First-principles data

SiMe3Cl adsorbed on hydroxylated bixbyite Y2O3(111), with 3.1 bridging OH per nm² (coverage 0.52 per nm², intact) was studied in rev-vdW-DF2//r2SCAN+rVV10 (remark: not checked against measurements; at best metastable, as a reacted form is lower in r2SCAN+rVV10), where its adsorption energy E$_{ads}$ (negative = exothermic) equals -0.62 eV.